{"formula": "SrCdSiSe4(110) surface", "sg": "No. 40", "case": "against: water", "xc": "HSE06, as a correction to r2SCAN", "ionisation energy by HSE06 [eV]": 6.28, "electron affinity by HSE06 [eV]": 3.26}
{"formula": "Co2Ni3Zn2Ga2Ge2", "sg": "No. 71", "xc": "r2SCAN", "net moment [μB/atom]": 0.00}